* pristine Ru(0001), band of the antisymmetric Mo-Cl stretch of Cl bonded to Mo and Ru (one mode per cell) at the reacting site after the step MoCl3* → MoCl2* + Cl* (earlier: MoCl5 dissociates at its bond to Cl, then the fragment gives Cl to the face), A$_{cell}$ = 1.0 nm²: rev-vdW-DF2 (remark: such values missed their lab check in r2SCAN+rVV10; other bonds also changed, which the equation doesn't show; the product may have lower forms) harmonic frequency ω 345 cm^-1
* monoclinic HfO2 [P21/c], W on Hf's site next to a vacancy of O, charge +1, spin 1/2, on the O site with 4 Hf at a mean 2.20 Å, about C1 symmetry, nucleus: Hf with 6 O at 2.00 to 2.23 Å, 3.48 Å from the atom with the most spin: PBEsol on HSE06 geometries (remark: hardly checked against measurements for such a metal; the isotropic part lacks core polarization) isotropic hyperfine coupling constant of ¹⁷⁷Hf -6.64 MHz, ¹⁷⁷Hf dipolar HFC A$_{dip}$ (A∥ = A$_{iso}$ + 2A_dip) -0.50 MHz
* clean (11$\bar{2}$0) surface of 4H-SiC, etch step SF4(g) → F (on 1 Si) + SF3 (on 1 C) (SF4 breaking its S-F bond), A = 1.07 nm² per surface cell: r²SCAN+rVV10 (remark: not checked against measurements; no saddle was found) activation energy referenced to the starting configuration of the path 0.00 eV
* bare Al(111) surface, C atom (in C4F4; bonded to F and 2 C; C-F 1.35 Å, C-C 1.35 to 1.45 Å) of reacted hexafluorobutadiene (split into 2 × F (on Al) and C4F4 (on Al)), 0.91 nm⁻² coverage: r²SCAN ΔSCF on r²SCAN+rVV10 geometries (remark: its lab check passed, but had no case like this; other products may be lower) C 1s core-level binding energy (CLBE, Fermi-level reference, aligned to one measured peak) 286.22 eV
* rutile MgF$_2$ [P4$_2$/mnm], Br$_{F}$: DD-RSH-CAM (remark: a further charge may be stable) minimum stable charge state 0.00 e
* zinc-blende InP [F-43m], Si on In's site next to a vacancy of In, in its lowest form at each charge: DFT-HSE06 thermodynamic transition level ε(-1/-2) relative to the valence band maximum at a hydrostatic volumetric strain of -1.5% 0.688 eV, thermodynamic transition level ε(-1/-2) relative to the valence band maximum at a hydrostatic volumetric strain of +1.5% 0.749 eV, defect level (-1/-2) above E$_v$ with -2% biaxial strain in the (001) plane, in the energetically preferred orientation 0.636 eV, defect level (-1/-2) above E$_v$ with +2% biaxial strain in the (001) plane, in the energetically preferred orientation 0.630 eV, CTL (-1/-2) from the valence band edge at -1% strain, [110] uniaxial loading, most favourable orientation 0.677 eV, CTL (-1/-2) from the valence band edge at +1% strain, [110] uniaxial loading, most favourable orientation 0.704 eV
* polar o-phase HfO$_2$ (Pca21, No. 29) with S at an anion-site fraction of 6.25%, Pbcm-mediated uniform switching, O displaced through the metal planes, Hf$_{32}$O$_{60}$S$_4$ supercell, no external stress: DFT-r2SCAN (remark: not checked against measurements) ferroelectric switching barrier 98.7 meV per formula unit, ΔE between final and initial polarization states, E$_{final}$ − E$_{initial}$, with dopants kept on their original sites -0.1 meV per formula unit, half the switched polarization along c 56.5 μC/cm2
* aqueous Si–N bond breaking in Si(OH)F$_2$–NHSiH$_3$ (model cluster for silicon nitride) by the HO$_2$⁻ ion without breaking its O–O bond, associative pathway, 3 additional explicit waters, etchant concentration 1 mol/L: ωB97M-V/SMD//B3LYP-D4 (remark: this method missed its lab check; a deeper minimum may come first, from which it would be higher; ωB97M-V's Si-N barriers are far below those from measured etch rates) ΔG‡(25 °C, largest rise from reactants or any earlier minimum) 46.0 kJ/mol, log10 k (Eyring, per bond, k in s⁻¹, 25 °C, 1 M etchant) 4.7
* α-quartz SiO$_2$ [P3$_2$21], Zr$_{Si}$–V$_{O}$ pair, N↑ − N↓ equivalent to 0 μB at q = 0 and 1 μB at q = -1: DD-r²SCAN (remark: such values missed their lab check) vertical PL energy, conduction band electron captured by the defect at q = 0 1.02 eV, vertical photoionization energy for electron emission from charge state -1 3.27 eV, vertical emission energy for radiative hole capture at charge state -1 7.31 eV, vertical photoionization energy for hole emission from charge state 0 9.56 eV
* TaN [P$\bar{6}$2m], vacancy-mediated migration of Cd, replacing tantalum, with a tantalum-site vacancy as its partner: DFT-r2SCAN (remark: not checked against measurements; may not be converged with the cell's size) vacancy–solute binding energy, positive for attraction 0.10 eV
* β-Si$_3$N$_4$ [P6$_3$/m], Mg$_{Si}$–P$_{Si}$ pair, charge +1, spin 1, about C1 symmetry, nucleus: P with 4 N at 1.57 to 1.69 Å, part of the defect, 3.58 Å from the atom with the most spin: DFT-HSE06 (remark: the isotropic part lacks core polarization) ³¹P HFC A$_{xx}$ (principal value of smallest magnitude) -1.76 MHz, ³¹P principal hyperfine coupling constant (intermediate in magnitude) -3.10 MHz, largest-magnitude principal value of the ³¹P hyperfine tensor -3.26 MHz
* a shorted capacitor of tetragonal (P4mm) KNbO3 (001) between Rh-ended RhAl(001) electrodes, 16 cation planes thick, ending in NbO2 below and KO above, CsCl-type RhAl strained to fit the film, abrupt single-domain model, polarized toward the top interface, planes counted from the interface that the polarization points away from: r²SCAN+rVV10 (remark: not checked against measurements; the electrode is strained by up to 5.6%) layer-resolved out-of-plane cation–anion polar shift (cation layer 13) 0.15 Å, layer-resolved out-of-plane cation–anion polar shift (cation layer 14) 0.08 Å, layer-resolved out-of-plane cation–anion polar shift (cation layer 15) 0.16 Å, layer-resolved out-of-plane cation–anion polar shift (cation layer 16) -0.20 Å
* anatase TiO$_2$ [I4$_1$/amd], vanadium substitutional on Ti, N↑ − N↓ equivalent to 1 μB at q = +2 and 0 μB at q = +1: HISS + one-dimensional multiphonon theory with HSE06 coupling (remark: the same atoms are lower as another defect; the host also self-traps holes; such values missed their lab check badly, and real capture can be far faster) σ$_p$(T = 300 K) for direct multiphonon capture of a hole at a defect of charge +1 1.6e-15 cm²
* hydroxylated α-Al2O3(0001), with 15.3 bridging OH per nm², ordered monolayer of the aminosilane C15H36N2Si (O-H* + R-SiMe2(NMe2) → O-SiMe2R* + HNMe2, R = 11-aminoundecyl), 3.41 molecules per nm², 2 per cell: r²SCAN+rVV10 on rev-vdW-DF2 geometries (remark: this kind of calculation missed its lab check; such changes were mostly too negative) work function shift relative to the uncoated surface, from the vacuum potential step in the absence of band bending 0.67 eV
* rock-salt MgO, N$_{O}$–V$_{Mg}$ pair, charge -1, spin 1, about C2v symmetry, nucleus: Mg with 5 O at 2.03 to 2.15 Å and 1 N at 2.19 Å, 2.19 Å from the atom with the most spin, mean of 4 alike: DFT-HSE06 (remark: the isotropic part lacks core polarization) principal value of A(²⁵Mg) with the lowest magnitude 0.36 MHz, magnesium-25 hyperfine interaction along the principal axis of second-strongest coupling 2.02 MHz, largest-magnitude principal value of the ²⁵Mg hyperfine tensor 2.04 MHz
* amorphous indium zinc oxide with an atomic In:Zn ratio of 1:2, Zn atom (bonded to 4 O; 2.91 Å from the defect) at an O vacancy holding one H (charge +1; as H on metal; the missing O was bonded to 2 In and 2 Zn; nearest metals Zn at 1.9 Å, In at 2.3 Å, Zn at 2.6 Å, In at 2.7 Å and Zn at 3.1 Å): HSE06 on r²SCAN geometries (remark: such values missed their lab check; a learned potential made the glass; the sign means little, as η is near 1) ⁶⁷Zn NMR quadrupolar coupling parameter C_Q -16.9 MHz